First-principles data

At the r2SCAN + transition-state theory with r2SCAN vibrations level, a single silicon adatom on the silicon-terminated (111) face of CsCl-structured OsSi (ideal cut, lowest-energy termination) (remark: this method missed its lab check on pure metals' adatoms; this ideal face wouldn't be stable in equilibrium; uses lower magnetic states in which it wasn't relaxed) shows a log10[D_defect (cm²/s)] at T = 300 °C of -7.3.